Simulation summary

Ca2PtGa2 [C2/m] was studied in r2SCAN, where its average Ca Bader charge equals 1.37 e, its average Pt Bader charge equals -1.67 e and its average Ga Bader charge equals -0.54 e.
Within r2SCAN, L12 ZrRh$_3$ is found to have an intraband plasma frequency of 6.07 eV, a root-mean-square Fermi velocity of 5.10 ×10⁵ m/s and a ρ·λ of 7.37 ×10⁻¹⁶ Ω m².
Within r2SCAN+rVV10, triclinic ruthenium tungsten telluride RuW$_2$Te$_4$ [#1] is found to have a theoretical bandgap energy of 0.24 eV.
Within r2SCAN, orthorhombic WCrCoIr intermetallic [#47] is found to have a site-projected magnetic moment of W of -0.29 μ_B, a site-projected magnetic moment of Cr of 2.05 μ_B and a site-projected magnetic moment of Co of -0.92 μ_B.
triclinic Na$_2$HP$_3$O$_9$ [#2] was studied in r2SCAN, where its formation energy equals -2.25 eV per atom.
Within r2SCAN, orthorhombic Mg$_5$ZrAg$_6$ intermetallic [#71] is found to have an unscreened plasma energy of the conduction electrons of 3.96 eV, an unscreened plasma energy (minimum over polarisation directions) of 3.09 eV, a lowest volume plasmon energy E$_p$ of 8.71 eV, a LSPR quality factor −ε′/ε″ (λ = 633 nm) of 0.83, a fraction of incident sunlight absorbed by an opaque specimen of 28 % and a T$_{vis}$ of a 10 nm film of 25 %.
rhombohedral BaHf(BO$_3$)$_2$ [#148] was studied in r2SCAN, where its average electron effective mass equals 1.20 m_e.
Within r2SCAN, tetragonal lanthanum iron iridium germanide La$_2$FeIr$_4$Ge$_3$ [#115] is found to have a d$_{NN}$(Ir–Ge) of 2.49 Å, a d$_{NN}$(Fe–Ir) of 2.50 Å and a d$_{NN}$(La–Ir) of 3.24 Å.
Within HSE06, monoclinic calcium yttrium silver selenide CaYAgSe$_3$ [#11] is found to have a theoretical bandgap energy of 1.59 eV.
LaY2Pt9 [R-3m] was studied in r2SCAN, where its average La Bader charge equals 1.71 e, its average Y Bader charge equals 1.83 e and its average Pt Bader charge equals -0.60 e.
Within r2SCAN+rVV10, monoclinic barium platinum antimonide Ba$_2$Pt$_2$Sb [#15] is found to have an Im ε$_{inter}$ at ħω = 3 eV of 10 and an Im ε$_{inter}$ at ħω = 5 eV of 7.6.
C5H4AgF3N2O3S [C2/c] was studied in r2SCAN+rVV10, where its 2p orbital population per F atom (occupied states) equals 5.1 and its occupied F 2p band center relative to the valence band maximum equals -7.09 eV.
Within r2SCAN, monoclinic magnesium manganese tantalum nitride Mg$_2$MnTaN$_4$ [#10] is found to have a magnitude of e²qQ/h at the Ta site of 2036 MHz and a frequency of the uppermost Ta NQR line of 436 MHz.
Within r2SCAN, tetragonal titanium vanadium silicide Ti$_4$VSi$_3$ [#140] is found to have a product of resistivity and electron mean free path along the least favourable axis of 28.6 ×10⁻¹⁶ Ω m².
Within r2SCAN, tetragonal YMg$_6$Ag$_2$ intermetallic [#123] is found to have an electric field gradient (EFG) V$_{zz}$ at yttrium nuclei of 2.85 ×10²¹ V/m², an Y quadrupolar asymmetry parameter η$_Q$ of 0.00, an electric field gradient (EFG) V$_{zz}$ at silver nuclei of -3.28 ×10²¹ V/m² and an Ag quadrupolar asymmetry parameter η$_Q$ of 0.00.
rhombohedral lithium lead manganese bromide Li$_2$PbMnBr$_6$ [#146] was studied in r2SCAN+U+rVV10, where its energy separation to the next valence band of the same spin equals 0.10 eV.
monoclinic sodium hafnium tin sulfide Na$_2$HfSnS$_4$ [#10] was studied in r2SCAN+SOC, where its SOC-induced valence-band spin splitting equals 0.00 meV, its valence-band spin-splitting coefficient α equals 0.00 eV Å, its energy separation of the spin-split conduction bands equals 0.00 meV and its spin-splitting strength α in the conduction band equals 0.00 eV Å.
Ti8Mo2Ir [C2/m] was studied in r2SCAN, where its stiffness matrix element C$_{11}$ equals 226 GPa, its stiffness matrix element C$_{12}$ equals 117 GPa, its stiffness matrix element C$_{13}$ equals 112 GPa, its stiffness matrix element C$_{22}$ equals 240 GPa, its stiffness matrix element C$_{23}$ equals 103 GPa and its stiffness matrix element C$_{33}$ equals 237 GPa.
monoclinic Hg$_3$PuS$_2$Cl$_6$ [#12] was studied in r2SCAN+rVV10, where its net spin moment equals 0.33 μB/atom.
Within r2SCAN, cubic lithium silver aluminum fluoride LiAg$_2$AlF$_6$ [#225] is found to have an average Li Bader charge of 0.92 e, an average Ag Bader charge of 0.82 e, an average Al Bader charge of 2.64 e and an average F Bader charge of -0.87 e.
tetragonal titanium vanadium copper nitride Ti$_2$VCuN [#123] was studied in r2SCAN, where its Im ε$_{inter}$ at ħω = 3 eV equals 14 and its Im ε$_{inter}$ at ħω = 5 eV equals 8.4.
Within r2SCAN, tetragonal iron ruthenium zinc germanide FeRu$_4$Zn$_2$Ge [#123] is found to have a 3d orbital population per Fe atom (occupied states) of 6.5, an occupied Fe 3d band centre relative to E$_F$ of -3.35 eV, a 4d orbital population per Ru atom (occupied states) of 7.6, an occupied Ru 4d band centre relative to E$_F$ of -2.30 eV, a 3d orbital population per Zn atom (occupied states) of 9.9 and an occupied Zn 3d band centre relative to E$_F$ of -7.14 eV.
hexagonal lithium gold gallium germanide Li$_2$Au$_2$GaGe [#187] was studied in r2SCAN, where its intraband plasma frequency equals 6.92 eV, its root-mean-square Fermi velocity equals 11.1 ×10⁵ m/s, its ρ·λ equals 11.7 ×10⁻¹⁶ Ω m², its minimum plasma frequency equals 6.72 eV, its ħω_p (max) equals 7.32 eV and its ρλ product along the best axis equals 11.7 ×10⁻¹⁶ Ω m².
orthorhombic Sr$_5$In$_2$Bi$_6$ intermetallic [#55] was studied in r2SCAN+rVV10, where its DOS(E$_F$) (with SOC) equals 0.05 per eV per atom.
tetragonal BaPdSn$_3$ intermetallic [#107] was studied in r2SCAN, where its Fermi-level DOS projected onto Ba 5d orbitals (per eV per Ba atom) equals 0.24, its Fermi-level DOS projected onto Pd 4d orbitals (per eV per Pd atom) equals 0.19, its Fermi-level DOS projected onto Sn 5s orbitals (per eV per Sn atom) equals 0.053 and its Fermi-level DOS projected onto Sn 5p orbitals (per eV per Sn atom) equals 0.36.
Within r2SCAN, rhombohedral Au$_5$In intermetallic [#155] is found to have a 5d orbital population per Au atom (occupied states) of 9.7, an occupied Au 5d band centre relative to E$_F$ of -4.53 eV, a 5s orbital population per In atom (occupied states) of 1.3, an occupied In 5s band centre relative to E$_F$ of -6.25 eV, a 5p orbital population per In atom (occupied states) of 2.5 and an occupied In 5p band centre relative to E$_F$ of -4.25 eV.
orthorhombic Nb$_5$Pd intermetallic [#65] was studied in r2SCAN, where its stiffness matrix element C$_{11}$ equals 256 GPa, its stiffness matrix element C$_{12}$ equals 146 GPa, its stiffness matrix element C$_{13}$ equals 139 GPa, its stiffness matrix element C$_{22}$ equals 284 GPa, its stiffness matrix element C$_{23}$ equals 141 GPa and its stiffness matrix element C$_{33}$ equals 277 GPa.
Within r2SCAN+rVV10, triclinic C$_{12}$H$_{20}$N$_{14}$Ni [#2] is found to have a net spin moment of 0.04 μB/atom.
Within r2SCAN, rhombohedral indium tantalum selenide In$_2$Ta$_3$Se$_6$ [#155] is found to have a modulus of elasticity in shear of 24.1 GPa, a tensile modulus of 56.5 GPa, a Poisson ratio (ν) of 0.17, a theoretical density of 7.64 g/cm3, a B of 17.3 GPa and a Ranganathan–Ostoja-Starzewski anisotropy index of 4.5.
Within r2SCAN, hexagonal rubidium silver fluoride Rb$_3$AgF$_8$ [#186] is found to have a spin polarisation P(E$_F$) of -100 %.
Within r2SCAN+rVV10, Tl2CeSmS4 [P2/m] is found to have an effective mass of holes in the b direction of 21 m_e.
orthorhombic Ca$_8$In$_2$Al intermetallic [#71] was studied in r2SCAN, where its magnitude of e²qQ/h at the Al site equals 4.22 MHz and its frequency of the uppermost Al NQR line equals 1.17 MHz.